DFT results

Crystal & Symmetry & System & Theory & NQCC of ¹¹⁵In [MHz] & Voronoi atomic spin population ρ [electrons] \\
\hline
monoclinic GaInO4Zn & P2/m, No. 10 & W incorporated on the In sublattice neighboring an In vacancy, Ga and Zn ordered in rows, charge +1, spin 1/2, on the In site with 6 O at a mean 2.19 Å and the In site with 6 O at a mean 2.19 Å, about C1 symmetry, nucleus: In with 6 O at 2.13 to 2.24 Å, 5.06 Å from the atom with the most spin & PBEsol on HSE06 geometries & 152 & 0.000 \\
bixbyite In2O3 & - & Si incorporated on the In sublattice neighboring the O self-interstitial, charge +2, spin 1/2, on the In site with 6 O at a mean 2.19 Å, about C1 symmetry, nucleus: In with 6 O at 2.10 to 2.31 Å, 3.22 Å from the atom with the most spin & DD-PBE0 on HSE06 geometries & 203 & 0.001 \\